SrTiO3 (Imma), N substituting for O (5-fold site), 4.17% N by r²SCAN => total spin moment per cell 1 μB, maximum atom-resolved spin moment 0.632 μB
Rb<sub>2</sub>Li<sub>2</sub>ThO<sub>4</sub> (C2/m), N<sub>O</sub> center (4-fold site), 1-in-16 replacement by r²SCAN => total spin moment per cell 1 μB, maximum atom-resolved spin moment 0.688 μB
MgZn<sub>2</sub>WO<sub>6</sub> (R3), In<sub>Zn</sub> center (3-fold site), 1-in-8 replacement by r2SCAN+D3(BJ) => total spin moment per cell 1 μB, maximum atom-resolved spin moment 0.168 μB
orthorhombic magnesium germanium nitride (Pna2<sub>1</sub>), Co<sub>Ge</sub> center, 1-in-8 replacement by r2SCAN+rVV10 => total spin moment per cell 5 μB, maximum atom-resolved spin moment 2.930 μB
La2HfO5 (Cmcm), neutral Hf vacancy, 48-atom cell by r2SCAN+D3(BJ) => total spin moment per cell 4 μB, maximum atom-resolved spin moment 0.829 μB
hexagonal lanthanum(III) oxide (P-3m1), Br<sub>O</sub> center (4-fold site), 1-in-27 replacement by LC-ωPBE (remark: doubtful) => total spin moment per cell 1 μB
nickel(II) selenate (Cmcm), Te<sub>Se</sub> center, 1-in-6 replacement by GGA-PBEsol => total spin moment per cell 12 μB, maximum atom-resolved spin moment 1.560 μB
magnesium ferrite (P2/m), Ru<sub>Fe</sub> center, 1-in-8 replacement by GGA-PBEsol => total spin moment per cell 2 μB, maximum atom-resolved spin moment 3.332 μB
ordered W<sub>0.75</sub>Mo<sub>0.25</sub>S<sub>0.5</sub>Se<sub>1.5</sub> (P-6m2), N<sub>S</sub> center, 1-in-6 replacement by r2SCAN+D3(BJ) (remark: doubtful) => total spin moment per cell 0.120 μB, maximum atom-resolved spin moment 0.024 μB
tribarium silicate (I4/mcm), Zn<sub>Si</sub> center, 1-in-4 replacement by r²SCAN => total spin moment per cell 2 μB, maximum atom-resolved spin moment 0.254 μB
MnFe<sub>2</sub>Al (F-43m), V<sub>Fe</sub><sup>×</sup> center (next to 4 Fe and 4 Mn), 32-atom simulation cell by r²SCAN (remark: doubtful: the cell may not be fully relaxed) => total spin moment per cell 25.2 μB
VW4O12 (I4/mmm), neutral V interstitial, 34-atom cell by HSEsol => total spin moment per cell 5.852 μB, maximum atom-resolved spin moment 2.402 μB